| Compound | Symmetry | System | Functional | Remark | Result |
|---|---|---|---|---|---|
| monoclinic hafnium oxide | P21/c | Cr incorporated on the Hf sublattice, charge -2, spin 2, about C1 symmetry, nucleus: O with 3 Hf at 2.05 to 2.13 Å, 3.31 Å from the atom with the most spin | r2SCAN on HSE06 geometries | the sign means little, as η is near 1 | quadrupole coupling eQVzz/h of ¹⁷O -0.62 MHz |
| corundum (alumina) | - | Si-H pair (Si_{Al}–H_{i}), charge +1, spin 1/2, about C1 symmetry, nucleus: O with 4 Al at 1.85 to 2.00 Å and 1 H at 2.03 Å, 2.03 Å from the atom with the most spin | r2SCAN on HSE06 geometries | this charge is never the stable one | quadrupole coupling eQVzz/h of ¹⁷O 2.16 MHz; net spin on the atom (in its Voronoi cell) 0.055 electrons |
| alpha-quartz SiO2 | P3221 | As on Si's site next to F on O's site, charge +1, spin 1/2, about C1 symmetry, nucleus: O with 1 Si at 1.66 Å and 1 As at 1.72 Å, 1.72 Å from the atom with the most spin | r2SCAN on HSE06 geometries | this charge is never the stable one | quadrupole coupling eQVzz/h of ¹⁷O -7.39 MHz; net spin on the atom (in its Voronoi cell) 0.137 electrons |